DFT results

Crystal  Case  Theory  Remark  Result
bare TiN(100)  reaction [C6H5N]H* + Y(MeCp)3 → [C6H5N]Y(MeCp)2* + MeCpH (Y(MeCp)3 = tris(methylcyclopentadienyl)yttrium) at a full inhibitor layer of aniline (bound by aniline → C6H6N* + ½ H2; 4.5 per nm²), less one molecule per cell,, 1.78 nm² cell, gas at 10 Pa  transition-state theory on rev-vdW-DF2//r2SCAN+rVV10  not checked against measurements; from a constrained structure, not a true saddle; the final products' energy is unknown; with estimated vibrations  log10 of the net rate per site in s⁻¹ at 150 °C, for this reaction in the absence of competing ones -40.9; log10 of the net rate per site in s⁻¹ at 250 °C, for this reaction in the absence of competing ones -33.6; log10 of the net rate per site in s⁻¹ at 350 °C, for this reaction in the absence of competing ones -28.5
amorphous HfO2 with 6.7 OH per nm²  reaction [C4H9S]* + ZrCl4 → Cl* + [C4H9S]ZrCl3 at a full inhibitor layer of butanethiol (bound by BuSH + OH* → C4H9S* + H2O; 3.3 per nm²), less one molecule per cell,, 1.19 nm² cell, gas at 10 Pa  transition-state theory on ωB97M-V//r2SCAN+rVV10  not checked against measurements; from a constrained structure, not a true saddle; one patch of a glass that a learned potential made; with estimated vibrations  log10 of the forward rate constant from the adsorbed state (s⁻¹) at 250 °C 7.6
amorphous SiO2 with 4.1 OH per nm²  reaction O-H* + Ru(tmm)(CO)3 → O-Ru(CO)3(tmm·H)* (Ru(tmm)(CO)3 = tricarbonyl(trimethylenemethane)ruthenium) at a full inhibitor layer of benzoic acid (bound by PhCOOH + OH* → C7H5O2* + H2O; 3.4 per nm²), less one molecule per cell,, 1.45 nm² cell  r2SCAN+rVV10  one patch of a glass that a learned potential made; the slab has a lower form  Bader charge of the reacting O atom at the transition state -1.52 e; Bader charge of the reacting H atom at the transition state 0.25 e; Bader charge of the reacting Ru atom at the transition state 0.98 e; Bader charge of the reacting C atom at the transition state -0.19 e
clean Ru(0001) surface  TiBr4 adsorbed on a full inhibitor layer of (dimethylamino)trimethylsilane (bound by SiMe3(NMe2) → SiC5H14N* + ½ H2; 1.9 per nm²), less one molecule per cell,, 1.57 nm² cell  rev-vdW-DF2//r2SCAN+rVV10  not checked against measurements  energy change on adsorption of the intact molecule (negative if bound) -3.80 eV
clean W(110) surface  reaction Mo(NtBu)2(NMe2)2 → Mo(NtBu)(NMe2)2* + NtBu* (Mo(NtBu)2(NMe2)2 = bis(tert-butylimido)bis(dimethylamido)molybdenum) at a full inhibitor layer of aniline (bound by aniline → C6H6N* + ½ H2; 2.7 per nm²), less one molecule per cell,, 1.48 nm² cell, gas at 10 Pa  transition-state theory on optB88-vdW//r2SCAN+rVV10  not checked against measurements; from a constrained structure, not a true saddle; with estimated vibrations  log10 of the net rate per site in s⁻¹ at 150 °C, for this reaction in the absence of competing ones -19.8; log10 of the net rate per site in s⁻¹ at 250 °C, for this reaction in the absence of competing ones -17.3; log10 of the net rate per site in s⁻¹ at 350 °C, for this reaction in the absence of competing ones -15.5
clean Cu(111) surface  reaction Mo(PhEt)2 → Mo(PhEt)* + PhEt* (Mo(PhEt)2 = bis(ethylbenzene)molybdenum), 1.48 nm² cell, gas at 10 Pa  transition-state theory on rev-vdW-DF2//r2SCAN+rVV10  this method missed its lab check on sticking probabilities; a structure isn't fully relaxed; crowded by its periodic images; the adsorbed molecule is an ion; the path was followed in a higher electronic state; the saddle covers only part of the step  base-10 logarithm of the per-site forward rate in s⁻¹ at 250 °C, assuming no reverse reaction -3.1